Calculated properties

We ran r2SCAN+DMFT at 600 K with no U on the anions, paramagnetic, at long wavelengths on NiV2O6 (P-1, #2) and found that its n(ω→0) from DMFT is 2.41. When MgInAlS4 (P2/m, #10) (bands: hse06, direction: fastest, kelvin: 300, field: 100, length: 50) is calculated with ensemble Monte Carlo (on r2SCAN's valleys corrected by HSE06), the peak drift velocity vp of electrons is 1.65 10⁷ cm/s, the applied field needed to bring electrons to 90% of their highest drift velocity is 100 kV/cm, the electron drift velocity reduction from E_peak to 2E_peak is 15 %, the electron drift velocity at 100 kV/cm is 1.47 10⁷ cm/s, the average energy per electron in an electric field of 100 kV/cm is 0.120 eV and the average electron velocity over the first 50 nm at 100 kV/cm is 1.39 10⁷ cm/s. We ran Boltzmann equation in r2SCAN, with Mg's mass set to 65.4 on MgZnO2 (P3m1, #156) (temperature: 300, grain: 20, mass of: Mg, mass: 65.4) and found that its direction-averaged κL (20 nm grains, 300 K, r²SCAN phonon BTE, one element's mass changed) is 11.49 W/m·K. When NaSc3S4 (R-3m, #166) is calculated with r2SCAN+rVV10, the width of the transparency window above the lowest plasmon is 0.49 eV, the spectral width of the hyperbolic region is 0.56 eV, the chroma in the L*a*b* color space is 29, the CIELAB L* is 38, the colour coordinate a* is 28 and the CIELAB yellow-blue coordinate b* is -6. When ScTaO4 (I41md, #109) is calculated with r2SCAN, the high-frequency dielectric constant ε∞ (r2SCAN) is 4.78. We ran r2SCAN+U on Cd3Ge3Mo2O12 (Ia-3d, #230) and found that its density is 6.39 g/cm3 and its signed distance to the hull of all other phases (positive above) is -32 meV atom⁻¹. When Mg4NiO5 (R-3m) (temperature: 300) is calculated with r2SCAN+U (remark: without scattering by spins), the largest eigenvalue of κ_lat (r2SCAN+U, phonon BTE, T = 300 K) is 24.90 W/m·K, the average lattice thermal conductivity of the isotopically pure crystal at room temperature (BTE, r2SCAN+U) is 22.66 W/m·K, the κL along a at room temperature (BTE, r2SCAN+U) is 24.90 W/m·K, the b-axis lattice thermal conductivity κl at room temperature from Boltzmann transport theory at the r²SCAN+U level is 24.90 W/m·K and the κL along c at room temperature (r2SCAN+U, phonon BTE) is 12.46 W/m·K. When Ti2Ta2O9 (C2/m, #12) is calculated with r2SCAN, the atomic volume is 12.5 Å^3/atom. When Na3Ag2AuS3 (Pnma, #62) is calculated with r2SCANh, the static dielectric constant is 8.5. We ran r2SCAN on BeMoO4 (P3121, #152) and found that its highest zone-centre vibrational wavenumber excluding the longitudinal-optical (LO) shift is 1028 cm^-1, its Raman shift of the strongest line from 700 to 1400 cm⁻¹ is 1008 cm^-1, its absolute Raman efficiency of the dominant line in the 700–1400 cm⁻¹ window is 298.4 10⁻⁹ per cm and steradian, its integrated intensity of the strongest Raman peak between 700 and 1400 cm⁻¹ relative to the whole spectrum is 46 % and its Raman efficiency summed over all non-longitudinal modes between 700 and 1400 cm⁻¹ is 389.1 10⁻⁹ per cm and steradian. We ran r2SCAN+rVV10 on MgSb2 (I4122, #98) and found that its density is 4.82 g/cm3, its signed distance to the hull of all other phases (positive above) is 34 meV atom⁻¹ and its E_coh is 2.69 eV atom⁻¹. We ran r2SCAN on a (101) slab of Cs4K2Ti2O7 (P21/c, #14) and found that its ionization energy is 3.11 eV. We ran r2SCAN+rVV10 on Ba3AsN (Pnma, #62) and found that its heat of formation is -1.04 eV atom⁻¹. When TaInAsSe (P3m1) is calculated with r2SCAN+rVV10, the maximum local magnetic moment is 0.15 Bohr magnetons, the μ_0M_s is 0.04 T and the absolute value of the spin polarization at EF is 17 %. We ran r2SCAN on Zn3BeSe4 (P-43m, #215) (temperature: 300) and found that its lattice thermal conductivity along the most conductive direction at room temperature (BTE, r2SCAN) is 15.83 W/m·K, its directionally averaged lattice thermal conductivity κl at room temperature for a monoisotopic composition (Peierls–Boltzmann equation, r2SCAN) is 17.09 W/m·K, its Γ_4ph/Γ_total of heat-carrying phonons at room temperature (r2SCAN, BTE) is 13.4 %, its cutoff MFP giving half of the total lattice thermal conductivity at room temperature by the BTE with the r2SCAN meta-GGA is 124.0 nm, its lattice contribution to the thermal conductivity along a at room temperature (Boltzmann transport, r2SCAN functional) is 15.83 W/m·K and its b-axis κl at room temperature obtained by solving the BTE with the r²SCAN functional is 15.83 W/m·K. When Ti2NbAg4Au2In (P4/mmm, #123) is calculated with r2SCAN with the coupling to phonons, the r2SCAN Sommerfeld coefficient is 27.84 mJ/(mol K²). When CaZrO3 (R-3, #148) is calculated with r2SCAN, the G is 63 GPa and the elastic modulus is 164 GPa. Measurements on CaZrO3 (Pnma) find a Young's modulus of 180 GPa (ceramic). When Na3C4S (Immm) is calculated with r2SCAN, the heat of formation is -0.42 eV atom⁻¹. When OF2 (Imm2, #44) is calculated with HSE06, the theoretical band gap is 5.03 eV. When SrCu9Ge4 (I4/mcm, #140) is calculated with r2SCAN, the density is 7.87 g/cm3, the signed distance to the hull of all other phases (positive above) is -24 meV atom⁻¹, the E_coh is 3.91 eV atom⁻¹ and the DOS at EF is 0.18 per eV per atom. When Li3CaSbO5 (P-1, #2) is calculated with r2SCAN, the atomic volume is 10.7 Å^3/atom. When a (110) slab of TlCd4O4 (I4/m, #87) is calculated with PBEsol, the surface energy is 0.48 J/m². When BaMn2(AsO4)2 (R-3, #148) is calculated with r2SCAN+U, the density is 4.94 g/cm3. We ran r2SCAN on LiBi2VO6 (R3, #146) and found that its magnetization M is 0.00 μB per atom.